1. AgCo₂O₄ (No. 13): r²SCAN+U net spin moment 0.0 μ_B/atom
2. KGaSe₂ (No. 119): r²SCAN+rVV10 net spin moment 0.0 μ_B/atom
3. CdPbAs₈ (No. 2): r²SCAN+rVV10 net spin moment 0.0 μ_B/atom
4. Sc₃WO₆ (No. 2): hybrid DFT (HSE06) net spin moment 0.0 μ_B/atom
5. Cr₂AuC MAX phase: DFT (r2SCAN) net spin moment 0.0 μ_B/atom
6. CoMn2O5 (P21): r²SCAN+U net spin moment 0.8 μ_B/atom
7. NbCrPt₅ (No. 38): DFT (r2SCAN) net spin moment 0.0 μ_B/atom
8. MgZrSe3 (I41/amd): r²SCAN+rVV10 net spin moment 0.0 μ_B/atom
9. AgNiPS4 (Pnma): r²SCAN+rVV10 net spin moment 0.0 μ_B/atom
10. NiVF₄ (No. 18): r²SCAN+U net spin moment 0.0 μ_B/atom
11. Ta₃Bi (No. 223): r²SCAN+rVV10 net spin moment 0.0 μ_B/atom
12. WFe₂P (No. 121): DFT (r2SCAN) net spin moment 1.2 μ_B/atom
13. ZrFe₅Ge (No. 194): DFT (r2SCAN) net spin moment 1.8 μ_B/atom
14. PbMg2O4 (Fd-3m): DFT (r2SCAN) net spin moment 0.0 μ_B/atom
15. Y₇B₃ (No. 47): DFT (r2SCAN) net spin moment 0.0 μ_B/atom
16. Ni₃SnO₅ (No. 7): r²SCAN+U+rVV10 net spin moment 0.2 μ_B/atom
17. Mn₂SiN (No. 194): DFT (r2SCAN) net spin moment 0.0 μ_B/atom
18. Cr₂GeO₅ (No. 141): r²SCAN+U net spin moment 0.0 μ_B/atom
19. Fe5Be6Zn2 (R-3m): DFT (PBEsol) (remark: the magnetic order is undecided) net spin moment 0.6 μ_B/atom
20. NiSiN₂ (No. 131): DFT (r2SCAN) net spin moment 0.0 μ_B/atom
21. MgRu2Te5 (I4/mcm): r²SCAN+rVV10 net spin moment 0.0 μ_B/atom
22. Sc2Ir2B (C2/m): DFT (r2SCAN) net spin moment 0.0 μ_B/atom
23. TiTaF₇ (No. 74): r²SCAN+U+rVV10 net spin moment 0.2 μ_B/atom
24. AgFe4F14 (P21/c): r²SCAN+U net spin moment 0.0 μ_B/atom